DFT results

Ba4PtP in P2/m, (010)-plane biaxial strain: -0.5% | MACE-MPA-0 (machine-learned potential) (remark: without LO-TO splitting) | top optical phonon: 185 cm-1
SrMg2InGe in I4mm | PET-OMAD-S (machine-learned potential) (remark: without LO-TO splitting) | top optical phonon: 249 cm-1
V4Ni in C2/m, on the lattice of V4Rh | hybrid DFT (HSE06) (remark: without LO-TO splitting) | top optical phonon: 283 cm-1
ScNbO4 in C2/m | SevenNet-l3i5 (machine-learned potential) (remark: without LO-TO splitting) | top optical phonon: 845 cm-1
In2S2Se in R-3m | HSE06+D3 (remark: without LO-TO splitting) | top optical phonon: 293 cm-1
Co2NiSn4 in R-3m | DFT-PBEsol (remark: without LO-TO splitting) | top optical phonon: 230 cm-1
MoSi2C3 in Imm2 | SevenNet-0 (machine-learned potential) (remark: without LO-TO splitting) | top optical phonon: 666 cm-1
CaZr2Ni2 in I4/mmm, with the lattice vectors of CaZr2Ir2 | hybrid DFT (HSE06) (remark: without LO-TO splitting) | top optical phonon: 203 cm-1
InAl3P3Sb in Pmm2 | PET-MAD-S 1.6 (machine-learned potential) (remark: without LO-TO splitting) | top optical phonon: 424 cm-1
RuNO2F6 in Cmmm, at 4.5 GPa | SevenNet-0+D3(BJ) (machine-learned potential) (remark: without LO-TO splitting) | top optical phonon: 2524 cm-1
Gd3RbNa2S6 in C2/m | hybrid DFT (HSE06) (remark: without LO-TO splitting) | top optical phonon: 276 cm-1
B2 NiAl in Pm-3m, -2% uniaxial deformation along [110] | DFT-PBEsol (remark: without LO-TO splitting) | top optical phonon: 319 cm-1
Ba2TlTaO6 in Fm-3m, -1.6% uniaxial deformation along [001] | PET-OMat-S (machine-learned potential) (remark: without LO-TO splitting) | top optical phonon: 776 cm-1
CsYHgBr6 in P312, under 2 GPa | DFT (r2SCAN) (remark: without LO-TO splitting) | top optical phonon: 208 cm-1
TeBr3 in Cm | PET-OMat-S+D3(BJ) (machine-learned potential) (remark: without LO-TO splitting) | top optical phonon: 221 cm-1
InGaSeTe in P3m1, -1.5% biaxial (0001) strain at constant perpendicular cell length | r2SCAN+D3(BJ) (remark: without LO-TO splitting) | top optical phonon: 263 cm-1
HfZr2Rh6Ga3 in Immm, under 7.5 GPa | DFT (r2SCAN) (remark: without LO-TO splitting) | top optical phonon: 240 cm-1
Sc2HfCu in P4/mmm, uniaxial [001] strain of +1%, laterally clamped | DFT (r2SCAN) (remark: without LO-TO splitting) | top optical phonon: 183 cm-1
YAl2CNO in R-3m, with the lattice vectors of ScAl2CNO | DFT (r2SCAN) (remark: without LO-TO splitting) | top optical phonon: 850 cm-1
HfTaGaC in P-3m1, (11-20)-plane biaxial strain: -0.5% | PET-MAD-S 1.6 (machine-learned potential) (remark: without LO-TO splitting) | top optical phonon: 606 cm-1
Mg3CdZn4Te8 in P3m1 | DFT (r2SCAN) (remark: without LO-TO splitting) | top optical phonon: 292 cm-1
InGa2P2Sb in Cm | DFT (r2SCAN) (remark: without LO-TO splitting) | top optical phonon: 359 cm-1
BaCaIr2Ge6 in Amm2 | DFT-PBEsol (remark: without LO-TO splitting) | top optical phonon: 254 cm-1
MgIn2Se4 in P-42m | BLYP (remark: without LO-TO splitting) | top optical phonon: 260 cm-1
Ca3As2P in P-62m, +0.75% uniaxial deformation along [0001] | SevenNet-0 (machine-learned potential) (remark: without LO-TO splitting) | top optical phonon: 383 cm-1
Zr2Pt2GaSb in I-42d | PET-OMAD-S (machine-learned potential) (remark: without LO-TO splitting) | top optical phonon: 232 cm-1
LaScO2 in R-3m, under 12 GPa | DFT-PBEsol (remark: without LO-TO splitting) | top optical phonon: 661 cm-1
YCuMo2O8 in P-1 | hybrid DFT (HSE06) (remark: without LO-TO splitting) | top optical phonon: 930 cm-1
W2Co in Cmmm | PET-OMat-S (machine-learned potential) (remark: without LO-TO splitting) | top optical phonon: 230 cm-1
CuCo5 in P-62m | PET-OMat-S (machine-learned potential) (remark: without LO-TO splitting) | top optical phonon: 275 cm-1
ordered Sr0.5Ca0.5Au in Amm2 | PET-OMat-S (machine-learned potential) (remark: without LO-TO splitting) | top optical phonon: 157 cm-1
Ca3AsClBr2 in P4/mmm | DFT-PBEsol (remark: without LO-TO splitting) | top optical phonon: 222 cm-1